Computed values

When F6Mn2Sn (C2/m) is calculated with r2SCAN+U, the electron band mass is 1.20 m0.